A (10-10) slab of Cd5ZnS2Se4 (space group P31m) (6.3 Å film) was studied in r2SCAN meta-GGA, where its specific surface energy equals 0.41 J m-2.
Within r2SCAN meta-GGA, a (100) slab of CaPdPtGe2 (space group P4/nmm) (8.6 Å film) is found to have a specific surface energy of 1.02 J m-2.
Within GGA-PBEsol, a (100) slab of Ga5P2As2Sb (space group C2) (17.9 Å film) is found to have a specific surface energy of 0.99 J m-2.
The (100) surface of Ti3Ag (space group P4/nmm) (7.2 Å film) was studied in HSE06 hybrid DFT (remark: doubtful: it includes the strain energy of another functional's geometry), where its specific surface energy equals 1.85 J m-2.
Within TM, a (001) slab of Hf4TiN4 (space group I4/m) (6.8 Å film) (remark: doubtful: it includes the strain energy of another functional's geometry) is found to have a specific surface energy of 1.89 J m-2.
A (100) slab of GaAl4N5 (space group I-4) (10.4 Å film) was studied in DFT-LDA (remark: doubtful: it includes the strain energy of another functional's geometry), where its specific surface energy equals 4.33 J m-2.
Within HSE06 hybrid DFT, the (0001) surface of BeO (space group P63/m) (8.3 Å film) is found to have a specific surface energy of 1.25 J m-2.
A (100) slab of La2ReO5 (space group I4/m) (8.9 Å film) was studied in vdW-DF2 (remark: doubtful: it includes the strain energy of another functional's geometry), where its specific surface energy equals 1.40 J m-2.
Within PBEsol+D3(BJ), a (001) slab of InAlTe3 (space group P21/c) (11.1 Å film) (remark: doubtful: it includes the strain energy of another functional's geometry) is found to have a specific surface energy of 0.59 J m-2.
Within r2SCAN meta-GGA, a (100) slab of stannite Cu2CdGeSe4 (space group I-42m) (11.5 Å film) is found to have a specific surface energy of 0.69 J m-2.
A (10-10) slab of Y4PdZn2Al (space group R-3m) (5.7 Å film) was studied in HSEsol (remark: doubtful: it includes the strain energy of another functional's geometry), where its specific surface energy equals 1.33 J m-2.
A (11-20) slab of InGa4As2Sb3 (space group R3m) (8.5 Å film) was studied in PET-MAD-S 1.6 (machine-learned potential), where its specific surface energy equals 0.55 J m-2.
The (11-20) surface of Cd3ZnS3Te (space group P3m1) (10.3 Å film) was studied in HSE06 hybrid DFT, where its specific surface energy equals 0.17 J m-2.
Within HSE06 hybrid DFT, a (110) slab of Ni2AuCu (space group P4mm) (5.7 Å film) (remark: doubtful: it includes the strain energy of another functional's geometry) is found to have a specific surface energy of 0.91 J m-2.
The (100) surface of CoTi2Ge2 (space group P4/mbm) (6.1 Å film) was studied in SOGGA (remark: doubtful: it includes the strain energy of another functional's geometry), where its specific surface energy equals 2.08 J m-2.
Within SevenNet-l3i5 (machine-learned potential), a (100) slab of HfCoSi3 (space group Cmmm) (7.6 Å film) is found to have a specific surface energy of 1.59 J m-2.
Within GGA-PBEsol, a (001) slab of TiNb2Ge6 (space group C222) (20.3 Å film) is found to have a specific surface energy of 2.09 J m-2.
Within GGA-PBEsol, the (11-20) surface of FeCo3Ni3 (space group R3m) (4.9 Å film) is found to have a specific surface energy of 2.76 J m-2.
Within GGA-PBEsol, a (11-20) slab of RbZnP (space group P63/mmc) (6.1 Å film) is found to have a specific surface energy of 0.51 J m-2.
A (10-10) slab of In3SbTe2 (space group P-3m1) (3.7 Å film) was studied in r2SCAN meta-GGA, where its specific surface energy equals 0.50 J m-2.
Within r2SCAN meta-GGA, the (100) surface of Y2IrSi2 (space group P4/mbm) (12.9 Å film) is found to have a specific surface energy of 1.57 J m-2.
The (100) surface of Cs2YbCl4 (space group I4/mmm) (5.3 Å film) was studied in r2SCAN meta-GGA, where its specific surface energy equals 0.19 J m-2.
Within HSE06 hybrid DFT, a (100) slab of Au2Cu (space group Pnma) (8.3 Å film) (remark: doubtful: it includes the strain energy of another functional's geometry) is found to have a specific surface energy of 1.09 J m-2.
A (110) slab of TaAu5 (space group P4/mmm) (8.2 Å film) was studied in GGA-PBEsol, where its specific surface energy equals 1.54 J m-2.